First-principles data

Formula; System; Method; Remark; Vertical trap level ET − EV(a-In₃GaZn₂O₈) for charge -1 → -2 [eV]; E(q = -2, geometry of q = -1) − E(q = -2, relaxed geometry) [eV]; Mass-weighted structural difference between the equilibrium geometries in charge states -1 and -2 [amu^½ Å]
oxygen interstitial close to the amorphous HfO₂/amorphous In₃GaZn₂O₈ interface; 0.3 Å into the amorphous In3GaZn2O8 from interface 2, bonded to 1 Hf + 1 In + 1 O at charge 0, bonded to 2 Hf + 1 In at charge -2; HSE06 hybrid DFT; "one site in one model; a metastable level; the glass itself may hold the carrier; not converged with the cell's size; its depth differs with its charge; this method missed its lab check; includes rebonding"; 3.46; 1.98; 15.9